Computed values

crystal; symmetry; case; functional; result
(010)-oriented orthorhombic CaAlO4B surface; No. 37; -; band alignment in G0W0 (on r2SCAN's bands); "G0W0 ionization potential of the most stable surface 8.59 eV; depth of the G0W0 conduction band minimum below the vacuum level at the most stable surface 0.55 eV"
tetragonal Be2CaGe2; No. 129; -; r²SCAN; bulk modulus 80 GPa
rhombohedral CuGdO2; No. 166; -; r2SCAN+U; "shear modulus G 32 GPa; Young modulus 89 GPa"
LaPd; Cmcm; (021) surface, slab: large; RPBE; E_ads(H) from RPBE -0.691 eV